## ordered Hf0.75Zr0.25O2 [#25], (010) biaxial strain, ε = +3%
r2SCAN+rVV10 results
energy relative to the unstrained structure: 16.60 meV atom⁻¹
mean in-plane normal stress in the tension-positive convention: 7.389 GPa

## In3AlN4 [Pm], -2% uniaxial strain along [100]
GFN1-xTB (tight binding) results
energy relative to the unstrained structure: 2.241 meV atom⁻¹
uniaxial stress (tension positive): -2.205 GPa

## CdTe3Zn2 [#156], +1% uniaxial strain parallel to [1-100]
PET-MAD-S 1.6 (machine-learned potential) results
energy relative to the unstrained structure: 0.546 meV atom⁻¹
uniaxial stress (tension positive): 0.557 GPa

## SrGeMoO6 [P312], -1.5% biaxial strain in the (11-20) plane
PET-OMAD-S+D3(BJ) (machine-learned potential) results
energy relative to the unstrained structure: 2.676 meV atom⁻¹
mean in-plane normal stress in the tension-positive convention: -2.158 GPa

## As2Ga3InSb2 [#35], +2% (001) biaxial strain, out-of-plane dimension fixed
PBE+D3 results
energy relative to the unstrained structure: 7.927 meV atom⁻¹
mean in-plane normal stress in the tension-positive convention: 2.131 GPa

## ordered PbS0.75Se0.25 [#166], (0001) biaxial strain, ε = -1.5%
HSE06 results
remark: doubtful: it includes the strain energy of another functional's geometry
energy relative to the unstrained structure: 8.078 meV atom⁻¹

## Ba2Sn [#62], +4.5% uniaxial strain parallel to [001]
RPBE results
energy relative to the unstrained structure: 8.056 meV atom⁻¹
uniaxial stress (tension positive): 1.252 GPa

## vanadium nitride [#194], (0001) biaxial strain, ε = +1.5%
PET-OMat-S (machine-learned potential) results
energy relative to the unstrained structure: 8.158 meV atom⁻¹
mean in-plane normal stress in the tension-positive convention: 9.731 GPa

## Ga2LaNi [#65], +3.6% uniaxial strain parallel to [010]
PET-OMat-S (machine-learned potential) results
energy relative to the unstrained structure: 8.294 meV atom⁻¹
uniaxial stress (tension positive): 3.572 GPa

## AuHgPb8 [#21], (010) biaxial strain, ε = +3%
LAK results
remark: doubtful: it includes the strain energy of another functional's geometry
energy relative to the unstrained structure: -9.507 meV atom⁻¹

## Ba2ZrTiO6 [Fm-3m], +3% biaxial strain in the (001) plane
PBEsol results
energy relative to the unstrained structure: 24.90 meV atom⁻¹
mean in-plane normal stress in the tension-positive convention: 9.222 GPa

## ordered In0.4Ga0.6N [#5], -1% uniaxial strain parallel to [010]
GFN1-xTB (tight binding) results
energy relative to the unstrained structure: 0.357 meV atom⁻¹
uniaxial stress (tension positive): -0.810 GPa